Calculations on Zn on In's site next to Zr on In's site in bixbyite In2O3 [Ia-3] (charge +1, spin 1/2, on the In site with 6 O at a mean 2.19 Å and the In site with 6 O at a mean 2.19 Å, about C1 symmetry, nucleus: In with 6 O at 2.14 to 2.27 Å, 2.27 Å from the atom with the most spin) with PBEsol on HSE06 geometries yield a ¹¹⁵In nuclear quadrupole coupling constant of 154 MHz and an atomic spin population (Voronoi partitioning) of -0.004 electrons.
Calculations on W on In's site next to Zn on Ga's site in InGaZnO4 [P2/m] (Ga and Zn ordered in rows, charge +1, spin 1/2, on the In site with 6 O at a mean 2.19 Å, about C1 symmetry, nucleus: In with 6 O at 2.14 to 2.31 Å, 3.34 Å from the atom with the most spin, mean of 2 alike) with r²SCAN on HSE06 geometries yield a ¹¹⁵In nuclear quadrupole coupling constant of 213 MHz and an atomic spin population (Voronoi partitioning) of 0.017 electrons.
With r²SCAN on HSE06 geometries, we obtain for a copper–indium defect pair (Cu_i–In_Hf) in monoclinic HfO2 [P2_1/c] (charge +1, spin 1/2, about C1 symmetry, nucleus: In with 7 O at 2.11 to 2.38 Å and 1 Cu at 2.51 Å, part of the defect, 2.51 Å from the atom with the most spin) a ¹¹⁵In nuclear quadrupole coupling constant of -109 MHz and an atomic spin population (Voronoi partitioning) of -0.003 electrons.